DFT results

Hg2PtCl7 (P-1) / HSE06 hybrid DFT / theoretical bandgap: 1.67 eV
CuScSe2 (#12) / HSE06 hybrid DFT / theoretical bandgap: 1.54 eV
AlAsO4 (#65) / r2SCAN meta-GGA / theoretical bandgap: 2.32 eV
LiTl3Cl6 (#14) / HSE06 hybrid DFT / theoretical bandgap: 2.50 eV
LaAu (#221) / DFT (PBE) / theoretical bandgap: 0.00 eV
LaRhGe (#62) / DFT (PBEsol) / theoretical bandgap: 0.00 eV
matlockite-type SrBrF (P4/nmm) / HSE06 hybrid DFT / theoretical bandgap: 6.42 eV
BaPdAs (P213) / r2SCAN meta-GGA / theoretical bandgap: 0.00 eV
KPF6 (R-3) / HSE06 hybrid DFT / theoretical bandgap: 10.09 eV
LaTeBr (#62) / r2SCAN meta-GGA / theoretical bandgap: 1.08 eV
Li2PbO3 (#15) / HSE06 hybrid DFT / theoretical bandgap: 2.34 eV
La3SbS3 (Cc) / r2SCAN meta-GGA / theoretical bandgap: 1.01 eV
CsY2CuO4 (P-6m2) / DD-r2SCANH with spin-orbit coupling / theoretical bandgap: 4.11 eV
ice VIII (H2O) / evGW0 / theoretical bandgap: 10.00 eV; vs observed: H2O (ice, P63/mmc): optical gap 7.4 eV (ultraviolet absorption edge)
Li2CdCl4 (#166) / r2SCAN+rVV10 / theoretical bandgap: 3.26 eV
Cu2GaAlSe4 (#82) / HSE06 hybrid DFT / theoretical bandgap: 1.83 eV; vs observed: CuAl0.5Ga0.5Se2 (alloy): band gap 2.21 eV (single crystal, 10 K, from A exciton series, wavelength-modulated reflectivity)
LaHoAl4 (#191) / r2SCAN meta-GGA (remark: 4f levels left out) / theoretical bandgap: 0.00 eV
ZnBe2O3 (#9) / HSE06 hybrid DFT / theoretical bandgap: 5.56 eV
monazite NdPO4 / HSE06 hybrid DFT (remark: 4f levels left out) / theoretical bandgap: 7.48 eV
Mg2AlO2(PO4) (#12) / r2SCAN meta-GGA / theoretical bandgap: 5.16 eV
LuAgTe2 (P3m1) / HSE06 hybrid DFT / theoretical bandgap: 1.84 eV
RaSeS (#69) / HSE06 hybrid DFT / theoretical bandgap: 2.02 eV
CdInBr3 (#62) / HSE06 hybrid DFT / theoretical bandgap: 2.67 eV
PdGeP (#61) / r2SCAN+rVV10 / theoretical bandgap: 0.00 eV
PtIn8O8 (#225) / r2SCAN meta-GGA / theoretical bandgap: 1.17 eV
Li6WN4 (P42/nmc) / r2SCAN+rVV10 / theoretical bandgap: 3.57 eV
beta-PbTeO3 / HSE06 hybrid DFT / theoretical bandgap: 3.83 eV
Li8HgCd3Cl16 (#6) / HSE06 hybrid DFT / theoretical bandgap: 3.76 eV
CsAu3 (#189) / DFT (PBE) / theoretical bandgap: 0.00 eV
FeCoGeAs (#14) / r2SCAN meta-GGA / theoretical bandgap: 0.00 eV
K2ZnO2 (Ibam) / HSE06 hybrid DFT / theoretical bandgap: 3.81 eV
Y2CdS4 thiospinel / r2SCAN+rVV10 / theoretical bandgap: 1.54 eV